* Mg5CaSe6 (P31m, trigonal): MS1 (remark: doubtful: the cell and its end members may not have kept one structure) E_mix (ref. MgSe and CaSe, both P63mc) 31.22 meV per atom
* MgCaSe2 (Amm2, orthorhombic): HSE06 (remark: doubtful: the cell and its end members may not have kept one structure) E_mix (ref. MgSe and CaSe, both P63mc) 47.51 meV per atom